We ran DFT (PBEsol) on Y2LiNCl2 in P6_3/mmc and found that its mass density is 4.27 g/cm³, its decomposition energy (negative if stable) is 74 meV/atom and its density of states at the Fermi level is 0.23 per eV per atom.
When LuRuSi3 in I4mm is calculated with DFT (r2SCAN), the mass density is 7.26 g/cm³, the decomposition energy (negative if stable) is 69 meV/atom, the cohesive energy per atom is 5.54 eV atom⁻¹ and the density of states at the Fermi level is 0.36 per eV per atom.
When SrMoO4 in P21/c is calculated with r2SCAN+U, the mass density is 4.40 g/cm³ and the decomposition energy (negative if stable) is 55 meV/atom. Measurements on SrMoO4 (I41/a) find a density of 4.662 g/cm³ (298 K).
When WO3 (tungsten oxide) in P2_1/c is calculated with r2SCAN+U, the mass density is 7.26 g/cm³ and the decomposition energy (negative if stable) is -57 meV/atom. In the lab, WO3 (triclinic, P-1) shows a density of 7.27 g/cm³.
We ran DFT (r2SCAN) on BiNdTeO6 in P2_12_12_1 and found that its mass density is 7.35 g/cm³ and its decomposition energy (negative if stable) is 4 meV/atom.
We ran DFT (r2SCAN) on Hf5CuSb3 in P63/mcm and found that its mass density is 12.19 g/cm³, its decomposition energy (negative if stable) is -25 meV/atom, its cohesive energy per atom is 5.40 eV atom⁻¹ and its density of states at the Fermi level is 0.42 per eV per atom.
When the Cu-Sn compound Cu5Sn in F-43m is calculated with DFT (r2SCAN), the mass density is 9.04 g/cm³, the decomposition energy (negative if stable) is 89 meV/atom, the cohesive energy per atom is 3.70 eV atom⁻¹ and the density of states at the Fermi level is 0.41 per eV per atom.
We ran optB86b-vdW on CsYCuTe3 in Cmcm and found that its mass density is 5.46 g/cm³ and its density of states at the Fermi level is 0.572 per eV per atom.
We ran DFT (r2SCAN) on 12H AlON polytypoid (Al6O3N4) in P6_3/mmc and found that its mass density is 3.44 g/cm³, its decomposition energy (negative if stable) is 90 meV/atom and its cohesive energy per atom is 5.97 eV atom⁻¹.
When the Hf-Zr-Ti compound Hf5Zr3Ti in P-62m is calculated with DFT (r2SCAN), the mass density is 10.25 g/cm³, the cohesive energy per atom is 5.94 eV atom⁻¹ and the density of states at the Fermi level is 0.735 per eV per atom.
When TiTaO4 (titanium tantalum oxide) in I4_1md is calculated with r2SCAN+U, the mass density is 7.09 g/cm³ and the decomposition energy (negative if stable) is -46 meV/atom.
We ran r2SCAN+U on WMo2O6 (tungsten molybdenum oxide) in Pbcn and found that its mass density is 7.44 g/cm³ and its decomposition energy (negative if stable) is 21 meV/atom.
We ran r2SCAN+rVV10 on YbBe2P2 (ytterbium beryllium phosphide) in P-3m1 and found that its mass density is 5.48 g/cm³, its decomposition energy (negative if stable) is -136 meV/atom and its cohesive energy per atom is 4.33 eV atom⁻¹.
When CsPbSb (cesium lead antimonide) in C2/m is calculated with DFT (r2SCAN), the mass density is 5.90 g/cm³, the decomposition energy (negative if stable) is -56 meV/atom, the cohesive energy per atom is 2.49 eV atom⁻¹ and the density of states at the Fermi level is 0.12 per eV per atom.
We ran DFT (r2SCAN) on the Pm-Pd-Tl compound PmPd2Tl in Fm-3m and found that its mass density is 11.36 g/cm³, its decomposition energy (negative if stable) is 48 meV/atom and its density of states at the Fermi level is 0.58 per eV per atom.
When ordered Hf0.5Ti0.5O2 in P2_1/c is calculated with DFT (r2SCAN), the mass density is 7.02 g/cm³, the decomposition energy (negative if stable) is 47 meV/atom and the cohesive energy per atom is 7.25 eV atom⁻¹. Measurements on Hf0.5Ti0.5O2 (Pbcn) find a density of 7.21 g/cm³.
We ran DFT (r2SCAN) on CsSnSb (cesium tin antimonide) in P3m1 and found that its mass density is 4.96 g/cm³, its decomposition energy (negative if stable) is 9 meV/atom and its cohesive energy per atom is 2.60 eV atom⁻¹.
When PtO2 (platinum oxide) in R-3m is calculated with r2SCAN+D4, the mass density is 10.47 g/cm³ and the decomposition energy (negative if stable) is 68 meV/atom. Measurements on PtO2 (P-3m1) find a density of 10.2 g/cm³.
When Ba3Zn2Ge4 (barium zinc germanide) in P-62m is calculated with DFT (r2SCAN), the mass density is 5.60 g/cm³, the cohesive energy per atom is 3.35 eV atom⁻¹ and the density of states at the Fermi level is 0.373 per eV per atom.
We ran DFT (r2SCAN) on Mg2HfB6 (magnesium hafnium boride) in P6/mmm and found that its mass density is 5.52 g/cm³, its decomposition energy (negative if stable) is 23 meV/atom, its cohesive energy per atom is 5.67 eV atom⁻¹ and its density of states at the Fermi level is 0.18 per eV per atom.
We ran r2SCAN+rVV10 on GaBi in P4/nmm and found that its mass density is 8.61 g/cm³, its decomposition energy (negative if stable) is 72 meV/atom, its cohesive energy per atom is 2.72 eV atom⁻¹ and its density of states at the Fermi level is 0.36 per eV per atom.
When ZrN (zirconium nitride) in P6_3/mmc is calculated with DFT (r2SCAN), the mass density is 7.23 g/cm³, the decomposition energy (negative if stable) is -92 meV/atom, the cohesive energy per atom is 7.18 eV atom⁻¹ and the density of states at the Fermi level is 0.10 per eV per atom. In experiments on ZrN (Fm-3m), the cohesive energy is 335 kcal/mol. In experiments on ZrN (fcc, Fm-3m), the density is 7.09 g/cm³.
When PdLi4GeTe in R3m is calculated with DFT (r2SCAN), the mass density is 4.34 g/cm³, the decomposition energy (negative if stable) is 148 meV/atom, the cohesive energy per atom is 3.04 eV atom⁻¹ and the density of states at the Fermi level is 0.38 per eV per atom.
We ran r2SCAN+D4 on Ac2HPO2 in Cmcm and found that its mass density is 7.48 g/cm³ and its decomposition energy (negative if stable) is -7 meV/atom.